## Pb3ZnSSe3 (Amm2)
DFT-PBEsol results
cell volume per atom: 26.8 Å3/atom

## ZnIn3AsSe4 (#1)
DFT (LDA) results
calculated electronic band gap: 0.64 eV

## Ta4CoW5 (P4/mmm)
DFT-r2SCAN results
net magnetization: 0.20 μB/atom

## RbAg2TlSe2 (#164), P-3m1 atomic arrangement with 62% mixed pairs
DFT-HSE06 results
formation energy from the elements: -0.55 eV atom⁻¹

## C6H4BrNO (#4)
r2SCAN+D3(BJ) results
remark: doubtful
harmonic average of the effective mass of holes over crystal directions: 3.585 m_e

## wurtzite CdTe (P63mc), +1.2% shear strain between [11-20] and [1-100]
rSCAN results
electron effective mass: 0.09 m_e
experiment: unstrained CdTe (zincblende, F-43m): electron mass 0.1 m_e

## TaSi6CGe6 (#8)
GFN1-xTB (tight binding) results
density of states within about 0.4 eV of the Fermi energy: 0.513 states/eV per atom

## ordered CuIn0.5Ga0.5Te2 (#121)
DFT-r2SCAN results
remark: doubtful: the gap is so narrow that the bands may be inverted
electron effective mass: 0.16 m_e

## In3Ga4BSb8 (#156), -2.4% axial strain in the [11-20] direction
PET-MAD-S 1.6 (machine-learned potential) results
cell volume per atom: 29.4 Å3/atom

## TiPtSe4 (#10)
vdW-DF-C09 results
remark: doubtful: it includes the strain energy of another functional's geometry
formation energy from the elements: -0.69 eV atom⁻¹

## ordered Hf0.75Zr0.25Sb0.5As0.5 (#164), P-3m1 atomic arrangement with 20% mixed pairs
DFT-r2SCAN results
calculated electronic band gap: 0.00 eV

## Sn5Ge4Si3 (#156)
PET-OMat-S (machine-learned potential) results
B0: 48 GPa